{"compound": "NbRu3", "system": "(0001) film, about 9 Å thick", "method": "rev-vdW-DF2", "average DOS within approximately ±0.2 eV of the Fermi level [states/eV per atom]": 0.984}